According to r²SCAN, the (100) surface of RbTl2F7 [Cmmm] (13.8 Å film) has an E$_{vac}$ − E$_{VBM}$ of 9.03 eV.
According to r²SCAN+SOC, the (1 0 0) CdC$_4$N$_2$H$_4$Cl$_2$ surface [C2/m] (5.8 Å film) has an E$_{vac}$ − E$_{VBM}$ of 6.60 eV.
According to r²SCAN, the (0 1 0) BiOsSe surface [P2$_1$/c] (12.8 Å film) has an E$_{vac}$ − E$_{VBM}$ of 4.64 eV.
According to r²SCAN, the (1 0 0) NiK$_2$Cl$_4$ surface [I4/mmm] (11.8 Å film) has an E$_{vac}$ − E$_{VBM}$ of 5.96 eV.
At the HSE06 level, the (1 0 0) Rb$_4$OBr$_2$ surface [I4/mmm] (8.1 Å film) shows an E$_{vac}$ − E$_{VBM}$ of 2.97 eV.
At the HSE06 level, the (010) surface of In2TiF6 [C2/m] (3.8 Å film) shows an E$_{vac}$ − E$_{VBM}$ of 7.18 eV.
According to LDA, the (1 1 0) monoclinic NbAlO$_4$ surface (3.6 Å film) has an E$_{vac}$ − E$_{VBM}$ of 7.61 eV.
According to LDA, a 2D sheet of Mo$_5$S$_3$Se$_7$ [Cm] (2 layers) (remark: doubtful) has an E$_{vac}$ − E$_{VBM}$ of 5.33 eV.
According to vdW-DF, the (100) surface of VNbO4 [P-421m] (9.4 Å film) has an E$_{vac}$ − E$_{VBM}$ of 5.16 eV.
At the HSE06+D3 level, a 2D sheet of Sb$_2$SSe$_2$ [R$\bar{3}$m] (2 layers) shows an E$_{vac}$ − E$_{VBM}$ of 5.52 eV.
According to HSE06, the (0 0 1) GaHg$_2$CsTe$_4$ surface [I222] (14.1 Å film) has an E$_{vac}$ − E$_{VBM}$ of 5.79 eV.
According to r²SCAN+D3(BJ)+SOC, the (11-20) surface of Sc4SnC2Se [P-6m2] (8.5 Å film) has an E$_{vac}$ − E$_{VBM}$ of 3.69 eV.